Relaxed structures from a DFT study of interstitial O near the interface of Al2O3 on GaN(0001)

They can include metastable forms and reference structures, such as a clean host or a free molecule. Learned potentials proposed many of the starting structures, and made any amorphous part.

A periodic cell (Al52Ga75H4N75O80, charge +1, net moment 1 μB), relaxed in r2SCAN:
286
Lattice="11.4785 0 0 -0.4415 11.47 0 -0.3313 -0.3754 23.6772" pbc="T T T"
N 7.848 5.486 0.035
N 0.772 10.083 0.018
N 8.724 2.452 0.103
N 2.513 3.998 0.064
N 10.936 4.777 0.109
N 4.741 6.25 0.149
N 6.522 0.164 0.231
N 0.322 1.683 0.182
N 1.661 7.049 0.221
N 6.95 8.547 0.16
N 3.887 9.358 0.181
N 10.029 7.826 0.285
N 9.139 10.886 0.271
Ga 5.139 1.481 0.655
Ga 2.144 2.191 0.685
Ga 7.338 3.727 0.664
Ga 4.298 4.455 0.733
Ga 6.54 6.731 0.745
Ga 2.517 10.631 0.705
Ga 8.286 0.729 0.832
Ga 10.459 3.002 0.756
Ga 1.208 5.229 0.778
Ga 9.563 5.993 0.786
Ga 3.459 7.549 0.769
Ga 0.33 8.35 0.808
Ga 5.647 9.822 0.807
Ga 10.95 11.334 0.781
Ga 8.681 9.084 0.862
N 5.164 1.434 2.653
N 2.096 2.195 2.663
N 10.482 2.961 2.713
N 7.378 3.717 2.675
N 4.293 4.478 2.707
N 1.206 5.246 2.724
N 9.594 6.004 2.742
N 6.513 6.767 2.727
N 3.406 7.526 2.705
N 0.337 8.322 2.747
N 2.495 10.632 2.666
N 10.925 11.371 2.729
N 8.269 0.686 2.763
N 8.712 9.086 2.805
N 5.618 9.838 2.776
Ga 6.492 0.196 3.334
Ga 3.413 0.929 3.33
Ga 0.338 1.692 3.346
Ga 5.622 3.203 3.33
Ga 2.531 3.967 3.346
Ga 7.831 5.479 3.349
Ga 4.735 6.26 3.333
Ga 6.95 8.544 3.275
Ga 3.783 9.33 3.269
Ga 8.71 2.476 3.365
Ga 10.925 4.736 3.371
Ga 1.646 7.023 3.366
Ga 10.051 7.785 3.366
Ga 0.763 10.107 3.38
Ga 9.157 10.889 3.386
N 3.727 9.313 5.19
N 6.505 0.141 5.293
N 3.416 0.923 5.3
N 0.335 1.686 5.309
N 8.718 2.451 5.327
N 5.631 3.198 5.301
N 2.531 3.977 5.311
N 10.921 4.735 5.326
N 7.833 5.518 5.309
N 4.753 6.299 5.298
N 1.63 7.014 5.313
N 10.042 7.786 5.32
O 6.98 8.562 5.289
N 0.732 10.096 5.325
N 9.144 10.875 5.343
Ga 5.481 9.835 5.703
Ga 4.303 4.486 5.923
Ga 3.387 7.546 5.932
Ga 11.368 -0.079 5.989
Ga 8.254 0.671 5.993
Ga 5.177 1.414 5.971
Ga 2.096 2.194 5.972
Ga 10.493 2.952 5.972
Ga 7.392 3.721 5.957
Ga 1.204 5.241 5.978
Ga 9.604 6.005 5.97
Ga 6.503 6.735 5.972
Ga 0.34 8.304 5.976
Ga 8.833 9.105 5.995
Ga 2.487 10.626 5.953
N 5.15 9.655 7.509
N 11.363 -0.075 7.938
N 8.319 0.734 7.942
N 5.183 1.442 7.927
N 2.103 2.206 7.932
N 10.532 2.964 7.928
N 7.405 3.747 7.908
N 4.321 4.535 7.866
N 1.202 5.239 7.946
N 9.61 6.01 7.919
N 6.569 6.846 7.889
N 3.357 7.518 7.876
N 0.369 8.3 7.928
N 8.894 9.073 7.911
N 2.399 10.669 7.902
N 6.157 10.051 8.299
Ga 5.619 3.254 8.522
Ga 2.574 3.986 8.537
Ga 4.767 6.34 8.487
Ga 3.601 9.326 8.525
Ga 3.413 0.925 8.593
Ga 0.348 1.676 8.621
Ga 8.77 2.499 8.558
Ga 10.911 4.74 8.588
Ga 7.851 5.518 8.574
Ga 1.649 7.013 8.586
Ga 10.132 7.752 8.605
Ga 7.209 8.528 8.616
Ga 0.708 10.093 8.619
Ga 9.179 10.902 8.599
Ga 6.588 0.414 8.765
N 4.796 6.344 10.4
N 3.851 9.39 10.435
N 3.403 0.931 10.548
N 8.755 2.475 10.491
N 5.622 3.265 10.451
N 2.607 3.988 10.493
N 7.822 5.529 10.53
N 7.041 8.632 10.519
N 9.212 10.887 10.539
N 0.337 1.637 10.608
N 10.888 4.75 10.558
N 1.708 7.033 10.564
N 10.09 7.748 10.551
N 0.793 10.021 10.578
N 6.504 0.346 10.693
Ga 1.234 5.222 11.021
Ga 5.65 9.938 11.019
Ga 7.392 3.718 11.064
Ga 4.376 4.585 11.066
Ga 6.519 6.847 11.119
Ga 3.502 7.6 11.095
Ga 8.812 9.111 11.141
Ga 2.109 2.222 11.175
Ga 10.491 2.941 11.16
Ga 2.535 10.616 11.209
Ga 8.335 0.708 11.261
Ga 5.098 1.575 11.265
Ga 9.547 6.018 11.293
Ga 0.354 8.238 11.276
Ga -0.507 11.28 11.313
H 8.554 0.684 12.774
O 1.122 5.03 12.846
O 5.323 9.96 12.847
O 7.305 3.332 12.881
O 4.823 4.838 12.887
O 6.604 7.353 12.874
O 3.891 7.502 12.89
O 4.622 2.087 13.019
O 1.819 2.438 12.998
O 9.098 8.965 12.954
O 10.411 3.014 13.088
O 9.056 6.128 13.141
O -0.232 10.718 13.099
O 2.572 10.822 13.084
O 0.237 7.856 13.17
Al 8.164 7.669 13.695
Al 5.611 3.392 13.772
Al 0.547 3.575 13.797
Al 5.314 8.365 13.809
Al 8.745 2.898 13.889
Al 4.032 6.058 13.937
Al 0.846 6.38 13.949
Al 4.175 10.847 13.943
Al 10.592 9.216 14.094
Al 1.15 11.153 14.318
Al 2.972 2.4 14.382
O 8.659 1.345 14.784
O -0.272 5.234 14.843
O 2.433 6.216 14.765
Al 9.359 5.731 14.925
O 6.975 8.629 14.859
O 5.549 0.481 14.958
O 4.125 3.719 14.978
O 4.276 9.406 14.98
O 5.087 6.858 15.076
O 9.649 7.626 15.111
O 0.437 0.787 15.185
O 3.075 0.752 15.18
O 6.633 2.994 15.238
O 8.964 4.023 15.178
O 0.718 9.623 15.232
O 9.453 10.263 15.232
O 1.444 3.13 15.311
Al 10.166 0.521 15.39
Al 7.022 1.182 15.584
O 7.539 5.956 15.657
Al 7.967 9.65 15.946
Al 6.506 7.328 16.137
Al 7.453 4.236 16.288
Al 4.497 0.852 16.47
Al 2.434 6.524 16.505
Al 0.683 2.021 16.606
Al -0.127 5.123 16.646
O 7.242 11.093 16.555
Al 4.327 3.998 16.718
Al 4.088 9.172 16.672
O 10.361 1.51 16.828
O 0.739 6.604 16.857
O 2.614 8.236 16.854
Al 0.968 9.054 16.884
O 9.742 5.831 16.966
Al 9.613 7.617 17.029
O 7.968 8.284 17.091
O 6.138 1.44 17.189
O 3.817 2.388 17.245
O 5.91 4.55 17.366
O 3.202 5.234 17.426
O 5.336 8.064 17.361
O 10.75 8.917 17.435
O 0.095 3.614 17.492
O 3.979 10.772 17.451
O 8.497 3.83 17.769
Al 9.526 2.454 18.019
Al 7.127 0.364 18.068
O 1.536 1.414 18.116
O 1.545 9.849 18.466
O 8.483 1.179 18.743
Al 9.054 5.365 18.697
Al 3.272 2.313 18.926
O 9.685 7.225 19.008
Al 5.065 7.68 19.068
Al 10.263 9.322 19.111
Al 1.53 -0.02 19.188
Al 5.879 4.638 19.191
O 5.898 10.796 19.251
O -0.636 11.04 19.29
Al 0.311 3.478 19.364
O 2.138 3.678 19.37
O 10.698 4.964 19.45
Al 2.913 5.327 19.373
O 4.635 6.016 19.435
O 1.653 6.648 19.449
O 3.741 8.819 19.431
O 8.676 10.131 19.375
Al 4.086 10.66 19.355
O 10.55 2.216 19.476
O 3.391 0.606 19.597
Al 1.933 8.452 19.644
Al 9.858 0.514 19.673
O 4.799 3.265 19.653
O 7.524 5.21 19.701
Al -0.21 6.674 19.82
O 6.492 8.094 19.943
Al 7.103 9.689 19.865
O 0.1 8.514 20.081
O 1.57 -0.282 21.125
O 6.716 2.07 21.337
O 0.52 3.614 21.303
O 3.022 5.146 21.301
O 3.972 10.626 21.326
O 9.319 0.637 21.407
Al 5.223 2.929 21.525
O 5.794 4.759 21.523
O 2.028 8.647 21.467
O 3.402 2.286 21.554
O 8.944 3.852 21.572
Al 7.588 5.125 21.633
O 10.771 6.317 21.558
O 7.221 9.761 21.641
Al 3.155 0.461 21.656
O 8.003 6.914 21.732
O 4.821 7.641 21.747
O 10.007 9.259 21.738
Al 0.46 9.589 21.745
Al 2.223 3.638 21.84
Al 8.331 2.13 21.889
Al 10.593 4.511 21.897
Al 6.618 8.068 21.882
Al 4.469 5.89 21.958
Al 3.654 9.004 21.995
Al 9.612 7.523 22.132
Al 8.751 10.479 22.125
H -0.03 1.29 22.837
H 6.224 -0.245 22.886
H 1.313 6.694 22.878
N 3.076 0.511 23.635
N 5.25 2.856 23.646

A periodic cell (Al52Ga75H4N75O80, charge +2, net moment 2 μB), relaxed in HSE06:
286
Lattice="11.4785 0 0 -0.4415 11.47 0 -0.3313 -0.3754 23.6772" pbc="T T T"
N 7.866 5.484 0.036
N 0.794 10.083 0.031
N 8.744 2.452 0.103
N 2.526 3.998 0.064
N 10.956 4.777 0.109
N 6.538 0.165 0.243
N 0.338 1.682 0.187
N 4.75 6.256 0.152
N 1.683 7.053 0.237
N 6.966 8.548 0.172
N 3.905 9.361 0.188
N 10.052 7.823 0.282
N 9.161 10.887 0.267
Ga 5.152 1.484 0.646
Ga 2.159 2.192 0.681
Ga 7.355 3.724 0.651
Ga 4.308 4.46 0.724
Ga 6.554 6.723 0.73
Ga 2.539 10.629 0.715
Ga 8.309 0.729 0.821
Ga 10.478 3.004 0.75
Ga 1.225 5.233 0.776
Ga 9.582 5.992 0.775
Ga 3.479 7.559 0.781
Ga 0.349 8.35 0.81
Ga 8.708 9.085 0.844
Ga 5.664 9.824 0.809
Ga 10.97 11.334 0.779
N 5.175 1.443 2.649
N 2.112 2.195 2.665
N 10.504 2.964 2.712
N 7.398 3.71 2.667
N 4.305 4.484 2.703
N 1.229 5.254 2.729
N 9.618 6.003 2.736
N 6.531 6.75 2.714
N 3.434 7.545 2.73
N 2.53 10.624 2.691
N 10.95 11.368 2.732
N 8.297 0.686 2.757
N 0.363 8.322 2.755
N 8.745 9.083 2.791
N 5.651 9.841 2.8
Ga 6.989 8.521 3.221
Ga 6.515 0.222 3.304
Ga 3.427 0.934 3.327
Ga 0.355 1.692 3.34
Ga 5.638 3.215 3.312
Ga 2.546 3.967 3.34
Ga 7.857 5.469 3.326
Ga 4.753 6.26 3.325
Ga 3.823 9.339 3.304
Ga 8.735 2.476 3.352
Ga 10.948 4.737 3.364
Ga 1.672 7.027 3.37
Ga 10.078 7.78 3.355
Ga 0.788 10.106 3.382
Ga 9.181 10.884 3.37
O 7.025 8.512 5.224
N 6.523 0.189 5.275
N 3.424 0.928 5.301
N 0.345 1.681 5.306
N 8.741 2.447 5.32
N 5.643 3.22 5.285
N 2.541 3.976 5.307
N 10.948 4.734 5.325
N 7.867 5.495 5.289
N 4.766 6.301 5.296
N 1.675 7.031 5.329
N 10.073 7.781 5.317
N 3.85 9.341 5.28
N 0.777 10.095 5.335
N 9.162 10.865 5.335
Ga 5.638 9.855 5.589
Ga 5.173 1.453 5.945
Ga 7.41 3.709 5.939
Ga 4.306 4.491 5.912
Ga 6.527 6.681 5.937
Ga 3.429 7.561 5.946
Ga 11.389 -0.084 5.981
Ga 8.279 0.674 5.967
Ga 2.098 2.197 5.967
Ga 10.511 2.952 5.965
Ga 1.226 5.247 5.973
Ga 9.627 5.997 5.957
Ga 0.365 8.306 5.974
Ga 8.856 9.09 5.969
Ga 2.528 10.634 5.965
N 6.009 9.531 7.468
N 11.351 -0.087 7.935
N 8.255 0.662 7.929
N 5.132 1.527 7.897
N 2.078 2.209 7.93
N 10.515 2.947 7.926
N 7.409 3.71 7.892
N 4.293 4.554 7.856
N 1.212 5.255 7.945
N 9.616 6.002 7.908
N 6.569 6.734 7.862
N 3.424 7.596 7.9
N 0.37 8.306 7.93
N 8.845 9.056 7.896
N 2.44 10.664 7.918
N 5.279 10.221 8.224
Ga 8.757 2.457 8.547
Ga 5.605 3.304 8.51
Ga 2.561 3.984 8.543
Ga 4.763 6.321 8.502
Ga 3.391 0.954 8.6
Ga 0.334 1.669 8.63
Ga 10.913 4.731 8.582
Ga 7.876 5.461 8.568
Ga 1.668 7.027 8.584
Ga 10.128 7.743 8.597
Ga 7.194 8.398 8.553
Ga 0.708 10.097 8.621
Ga 9.165 10.877 8.597
Ga 6.512 0.5 8.718
Ga 3.564 9.341 8.673
N 5.615 3.267 10.434
N 4.775 6.336 10.411
N 6.974 8.669 10.414
N 3.381 0.928 10.55
N 8.735 2.457 10.476
N 2.594 3.984 10.497
N 10.87 4.742 10.55
N 7.809 5.529 10.518
N 10.061 7.747 10.537
N 3.791 9.371 10.549
N 9.193 10.881 10.529
N 6.473 0.308 10.613
N 0.325 1.632 10.616
N 1.688 7.027 10.559
N 0.773 10.019 10.578
Ga 1.213 5.215 11.021
Ga 7.381 3.714 11.063
Ga 4.364 4.57 11.085
Ga 6.502 6.857 11.094
Ga 3.469 7.568 11.139
Ga 8.772 9.107 11.113
Ga 5.601 9.934 11.056
Ga 8.3 0.691 11.23
Ga 5.09 1.568 11.238
Ga 2.096 2.225 11.199
Ga 10.469 2.933 11.16
Ga 9.532 6.014 11.292
Ga 0.329 8.234 11.274
Ga 2.489 10.632 11.259
Ga -0.529 11.275 11.317
H 8.423 0.645 12.758
O 1.097 5.038 12.844
O 6.61 7.412 12.825
O 7.302 3.34 12.873
O 4.798 4.812 12.906
O 3.894 7.491 12.912
O 9.085 8.964 12.923
O 5.321 9.982 12.87
O 4.683 2.034 12.983
O 1.82 2.46 13.022
O 10.391 3.014 13.081
O 9.039 6.133 13.135
O -0.239 10.715 13.097
O 2.553 10.835 13.117
O 0.231 7.851 13.163
Al 8.161 7.676 13.688
Al 5.599 3.351 13.772
Al 0.516 3.591 13.803
Al 5.311 8.373 13.823
Al 8.721 2.904 13.899
Al 4.037 6.054 13.952
Al 0.841 6.381 13.959
Al 4.161 10.865 13.966
Al 10.58 9.214 14.09
Al 1.13 11.147 14.338
Al 2.896 2.405 14.466
O 8.655 1.338 14.764
O -0.282 5.231 14.837
O 2.433 6.202 14.77
Al 9.345 5.738 14.928
O 6.976 8.625 14.853
O 5.536 0.485 14.981
O 4.12 3.664 14.994
O 4.273 9.411 14.988
O 5.105 6.862 15.064
O 9.641 7.632 15.099
O 0.423 0.783 15.195
O 3.058 0.754 15.207
O 6.65 2.989 15.227
O 8.965 4.028 15.18
O 0.703 9.616 15.235
O 9.446 10.261 15.216
O 1.394 3.134 15.331
Al 10.15 0.516 15.39
Al 7.022 1.176 15.587
O 7.537 5.955 15.658
Al 7.969 9.646 15.94
Al 6.513 7.33 16.137
Al 7.458 4.235 16.292
Al 4.502 0.849 16.489
Al 2.426 6.51 16.515
O 7.253 11.095 16.548
Al 0.653 2.006 16.63
Al -0.142 5.105 16.643
Al 4.335 3.98 16.733
Al 4.082 9.165 16.679
O 10.342 1.498 16.832
O 2.603 8.227 16.848
O 0.735 6.575 16.855
Al 0.965 9.056 16.887
O 9.735 5.831 16.958
Al 9.612 7.614 17.033
O 7.968 8.283 17.084
O 6.147 1.436 17.192
O 3.819 2.377 17.269
O 5.916 4.537 17.369
O 3.214 5.227 17.427
O 5.333 8.056 17.36
O 10.75 8.912 17.437
O 0.066 3.6 17.502
O 3.983 10.764 17.459
O 8.503 3.831 17.771
Al 9.53 2.456 18.028
Al 7.137 0.359 18.067
O 1.524 1.415 18.131
O 1.544 9.845 18.466
O 8.49 1.173 18.746
Al 9.062 5.361 18.7
Al 3.28 2.316 18.95
O 9.693 7.213 19.001
Al 5.07 7.683 19.072
Al 10.277 9.324 19.116
Al 1.534 -0.023 19.195
Al 5.886 4.641 19.195
O 5.907 10.794 19.25
O -0.631 11.038 19.299
Al 0.314 3.471 19.369
O 2.141 3.678 19.377
Al 2.922 5.326 19.377
O 4.644 6.018 19.438
O 1.662 6.648 19.446
O 3.744 8.819 19.433
O 8.688 10.124 19.395
Al 4.092 10.657 19.357
O 10.549 2.213 19.484
O 10.705 4.959 19.454
O 3.392 0.602 19.601
Al 1.937 8.45 19.646
Al 9.862 0.512 19.676
O 4.804 3.274 19.664
O 7.531 5.206 19.705
Al -0.202 6.669 19.814
Al 7.109 9.694 19.876
O 6.492 8.103 19.951
O 0.106 8.507 20.082
O 1.579 -0.288 21.131
O 0.53 3.611 21.305
O 3.034 5.145 21.303
O 3.979 10.624 21.327
O 9.324 0.637 21.409
O 6.729 2.09 21.35
Al 5.234 2.939 21.529
O 5.804 4.767 21.531
O 2.035 8.644 21.47
O 3.411 2.282 21.554
O 8.958 3.855 21.579
Al 7.6 5.124 21.631
O 10.781 6.315 21.555
O 7.235 9.758 21.65
Al 3.162 0.456 21.655
O 8.013 6.916 21.738
O 10.029 9.257 21.749
Al 2.234 3.638 21.835
O 4.831 7.645 21.757
Al 0.474 9.588 21.751
Al 8.345 2.135 21.888
Al 10.606 4.513 21.892
Al 6.629 8.068 21.884
Al 4.478 5.893 21.956
Al 3.661 9.005 21.994
Al 9.628 7.52 22.127
Al 8.769 10.477 22.116
H -0.015 1.288 22.845
H 6.239 -0.253 22.9
H 1.342 6.701 22.896
N 3.09 0.509 23.643
N 5.261 2.86 23.651

A periodic cell (Al52Ga75H4N75O80, charge +1, net moment 1 μB), relaxed in HSE06:
286
Lattice="11.4785 0 0 -0.4415 11.47 0 -0.3313 -0.3754 23.6772" pbc="T T T"
N 7.864 5.48 0.034
N 0.789 10.08 0.028
N 8.74 2.446 0.105
N 2.524 3.994 0.066
N 10.954 4.772 0.112
N 6.534 0.161 0.237
N 0.335 1.679 0.189
N 4.748 6.252 0.151
N 1.681 7.049 0.236
N 6.964 8.544 0.162
N 3.901 9.358 0.183
N 10.05 7.819 0.278
N 9.156 10.884 0.264
Ga 5.151 1.478 0.657
Ga 2.156 2.188 0.689
Ga 7.352 3.72 0.66
Ga 4.308 4.456 0.731
Ga 6.553 6.722 0.735
Ga 2.536 10.626 0.719
Ga 8.302 0.722 0.831
Ga 10.473 2.999 0.759
Ga 1.223 5.229 0.783
Ga 9.58 5.989 0.78
Ga 3.477 7.556 0.786
Ga 0.347 8.346 0.812
Ga 8.704 9.08 0.848
Ga 5.661 9.819 0.811
Ga 10.965 11.331 0.783
N 5.175 1.433 2.653
N 2.108 2.192 2.667
N 10.496 2.958 2.716
N 7.394 3.705 2.67
N 4.305 4.479 2.705
N 1.225 5.249 2.731
N 9.614 5.999 2.736
N 6.53 6.748 2.71
N 3.432 7.541 2.728
N 2.523 10.623 2.688
N 10.942 11.365 2.732
N 8.285 0.677 2.762
N 0.359 8.318 2.752
N 8.741 9.079 2.786
N 5.645 9.831 2.782
Ga 6.983 8.521 3.242
Ga 6.504 0.197 3.331
Ga 3.425 0.93 3.336
Ga 0.351 1.688 3.348
Ga 5.635 3.204 3.325
Ga 2.546 3.965 3.348
Ga 7.852 5.466 3.336
Ga 4.754 6.258 3.333
Ga 3.823 9.339 3.313
Ga 8.725 2.465 3.366
Ga 10.944 4.732 3.372
Ga 1.67 7.025 3.376
Ga 10.073 7.778 3.361
Ga 0.782 10.103 3.385
Ga 9.172 10.879 3.381
O 7.047 8.493 5.21
N 6.501 0.153 5.286
N 3.419 0.93 5.303
N 0.342 1.679 5.309
N 8.729 2.43 5.33
N 5.639 3.207 5.293
N 2.542 3.977 5.311
N 10.944 4.727 5.328
N 7.863 5.488 5.293
N 4.769 6.301 5.297
N 1.67 7.026 5.328
N 10.074 7.776 5.316
N 3.813 9.342 5.269
N 0.758 10.095 5.331
N 9.151 10.861 5.339
Ga 5.598 9.812 5.7
Ga 4.311 4.491 5.921
Ga 6.532 6.694 5.949
Ga 11.375 -0.086 5.988
Ga 8.251 0.65 5.99
Ga 5.175 1.431 5.97
Ga 2.096 2.198 5.974
Ga 10.5 2.944 5.972
Ga 7.405 3.703 5.95
Ga 1.224 5.247 5.979
Ga 9.624 5.995 5.962
Ga 3.426 7.564 5.951
Ga 0.362 8.304 5.98
Ga 8.852 9.085 5.982
Ga 2.507 10.638 5.971
N 6.049 9.498 7.47
N 11.342 -0.077 7.938
N 8.244 0.657 7.949
N 5.141 1.522 7.919
N 2.079 2.222 7.934
N 10.509 2.948 7.929
N 7.41 3.713 7.9
N 4.305 4.563 7.862
N 1.217 5.263 7.947
N 9.626 5.998 7.91
N 6.594 6.742 7.867
N 3.428 7.611 7.896
N 0.384 8.303 7.932
N 8.909 9.052 7.903
N 2.389 10.688 7.912
N 5.271 10.225 8.27
Ga 5.61 3.293 8.519
Ga 2.57 3.996 8.54
Ga 4.782 6.348 8.489
Ga 7.206 8.463 8.517
Ga 3.394 0.953 8.595
Ga 0.334 1.673 8.624
Ga 8.745 2.447 8.55
Ga 10.919 4.73 8.581
Ga 7.88 5.47 8.566
Ga 1.689 7.042 8.583
Ga 10.146 7.739 8.6
Ga 3.607 9.402 8.613
Ga 0.698 10.1 8.62
Ga 9.162 10.877 8.597
Ga 6.494 0.417 8.754
N 5.612 3.28 10.448
N 4.783 6.355 10.402
N 6.994 8.679 10.403
N 8.738 2.473 10.48
N 2.599 3.996 10.496
N 7.816 5.533 10.519
N 10.071 7.747 10.543
N 3.779 9.385 10.527
N 9.193 10.89 10.534
N 3.383 0.939 10.553
N 0.325 1.639 10.611
N 10.879 4.747 10.551
N 1.693 7.033 10.561
N 0.767 10.027 10.581
N 6.479 0.348 10.681
Ga 1.219 5.224 11.017
Ga 5.599 9.947 11.003
Ga 7.38 3.722 11.063
Ga 4.369 4.594 11.074
Ga 6.515 6.879 11.067
Ga 3.477 7.59 11.121
Ga 8.775 9.111 11.104
Ga 8.307 0.709 11.244
Ga 2.095 2.234 11.182
Ga 10.472 2.94 11.154
Ga 2.492 10.635 11.245
Ga 5.082 1.587 11.259
Ga 9.537 6.017 11.284
Ga 0.336 8.24 11.269
Ga -0.532 11.282 11.312
H 8.531 0.707 12.763
O 1.103 5.04 12.844
O 6.621 7.4 12.816
O 5.33 9.956 12.845
O 7.296 3.338 12.878
O 4.802 4.831 12.898
O 3.892 7.488 12.905
O 9.095 8.969 12.921
O 4.627 2.085 13.012
O 1.814 2.457 13.007
O 10.397 3.019 13.082
O 9.047 6.134 13.135
O -0.231 10.724 13.097
O 2.567 10.843 13.117
O 0.236 7.861 13.168
Al 8.169 7.678 13.673
Al 5.599 3.384 13.773
Al 0.529 3.584 13.795
Al 5.321 8.356 13.797
Al 8.729 2.897 13.886
Al 4.185 10.828 13.94
Al 4.028 6.055 13.95
Al 0.837 6.384 13.953
Al 10.589 9.226 14.078
Al 1.141 11.166 14.33
Al 2.942 2.413 14.411
O 8.65 1.345 14.781
O -0.285 5.239 14.838
O 2.425 6.216 14.774
O 6.984 8.617 14.845
Al 9.343 5.736 14.922
O 5.528 0.478 14.958
O 4.118 3.71 14.993
O 4.286 9.394 14.98
O 5.108 6.856 15.057
O 9.643 7.63 15.102
O 0.42 0.796 15.179
O 3.045 0.78 15.214
O 6.632 2.99 15.234
O 8.959 4.025 15.172
O 0.712 9.638 15.238
O 9.451 10.263 15.214
O 1.413 3.141 15.318
Al 10.152 0.519 15.386
Al 7.009 1.174 15.576
O 7.536 5.949 15.664
Al 7.974 9.64 15.929
Al 6.513 7.327 16.128
Al 7.457 4.23 16.291
Al 4.487 0.848 16.472
Al 2.418 6.509 16.519
O 7.243 11.083 16.535
Al 0.67 2.009 16.61
Al -0.145 5.097 16.639
Al 4.335 3.988 16.733
Al 4.082 9.158 16.669
O 10.356 1.488 16.833
O 2.596 8.229 16.847
O 0.734 6.557 16.883
Al 0.969 9.079 16.887
O 9.733 5.827 16.96
Al 9.616 7.612 17.024
O 7.971 8.283 17.081
O 6.137 1.421 17.18
O 3.825 2.384 17.266
O 5.917 4.536 17.377
O 3.217 5.234 17.433
O 5.332 8.05 17.356
O 10.756 8.909 17.436
O 3.975 10.76 17.446
O 0.065 3.592 17.495
O 8.505 3.824 17.768
Al 9.536 2.449 18.018
Al 7.134 0.349 18.052
O 1.526 1.415 18.126
O 1.546 9.852 18.47
O 8.488 1.165 18.731
Al 9.062 5.357 18.696
Al 3.282 2.316 18.943
O 9.695 7.214 19
Al 5.068 7.679 19.068
Al 10.275 9.317 19.114
Al 1.532 -0.019 19.197
Al 5.887 4.638 19.2
O 5.903 10.788 19.24
Al 4.086 10.655 19.347
O -0.633 11.034 19.3
Al 0.313 3.466 19.363
O 2.14 3.677 19.371
O 10.707 4.956 19.445
Al 2.923 5.324 19.378
O 4.645 6.016 19.442
O 3.743 8.816 19.425
O 8.686 10.121 19.386
O 10.546 2.21 19.482
O 1.665 6.647 19.455
O 3.392 0.602 19.596
Al 1.937 8.45 19.645
Al 9.857 0.507 19.671
O 4.803 3.271 19.667
O 7.535 5.2 19.706
Al -0.201 6.665 19.809
O 6.491 8.099 19.946
Al 7.107 9.69 19.869
O 0.107 8.505 20.08
O 1.578 -0.286 21.13
O 6.729 2.089 21.347
O 0.53 3.609 21.303
O 3.035 5.138 21.303
O 3.976 10.622 21.321
O 9.318 0.633 21.404
Al 5.233 2.935 21.535
O 5.805 4.765 21.529
O 10.779 6.309 21.55
O 2.035 8.648 21.467
O 3.409 2.279 21.555
O 8.959 3.85 21.58
Al 7.601 5.12 21.636
O 7.232 9.755 21.642
Al 3.162 0.454 21.659
O 8.013 6.913 21.732
O 10.025 9.254 21.742
Al 2.233 3.634 21.841
O 4.828 7.642 21.751
Al 0.473 9.588 21.751
Al 8.343 2.131 21.893
Al 10.607 4.508 21.898
Al 6.628 8.065 21.883
Al 4.477 5.891 21.958
Al 3.66 9.004 21.995
Al 9.627 7.516 22.126
Al 8.765 10.474 22.117
H -0.018 1.286 22.847
H 6.236 -0.251 22.895
H 1.34 6.695 22.895
N 3.088 0.506 23.643
N 5.259 2.855 23.651
